Computed values

## Hf$_3$Fe$_2$Si$_3$ (Cmcm, No. 63)
r2SCAN results
size of the spin polarisation at Fermi level: 6 %